| crystal | space group | case | method | calculated band gap [eV] | experiment |
|---|---|---|---|---|---|
| AlFrS<sub>2</sub> | C2/c, monoclinic | using the FrGaS<sub>2</sub> cell parameters | hybrid DFT (HSE06) | 4.12 | - |
| ilmenite-type manganese metagermanate | R-3, rhombohedral | - | optB88-vdW | 1.36 | - |
| CsTaO<sub>3</sub> (cesium tantalate) | Cmmm, orthorhombic | - | DFT (LDA) | 1.90 | - |
| ordered Rb<sub>0.5</sub>K<sub>0.5</sub>BrF | Cmcm, orthorhombic | (100) plane strained biaxially by +3%, remaining dimensions unchanged | HISS | 3.95 | - |
| HfMoGe | Pnma | +1% biaxial strain in the (010) plane, other dimensions held | hybrid DFT (HSE06) | 0.00 | - |
| Zr<sub>2</sub>CaSO<sub>8</sub> | Cmmm, orthorhombic | - | DFT (LDA) | 1.36 | - |
| GaNiTa | F-43m, cubic | +1% (001) biaxial strain | hybrid DFT (HSE06) | 0.38 | - |
| SnAg<sub>2</sub>CdTe<sub>4</sub> | I-42m, tetragonal | - | DFT-PBEsol | 0.00 | - |
| AlSb (aluminum antimonide) | F-43m, cubic | - | DFT (LDA) | 1.12 | band gap 1.62 eV (zincblende) |
| AgZrIn | P6<sub>3</sub>/mmc, hexagonal | - | LAK | 0.00 | - |
| Al<sub>2</sub>Sr<sub>3</sub>As<sub>4</sub> | C2/c, monoclinic | - | HSEsol | 1.75 | - |
| HgAgCuSiSeTe<sub>3</sub> | P1, triclinic | using the NaAgHgSiSeTe<sub>3</sub> cell parameters | HSEsol | 0.94 | - |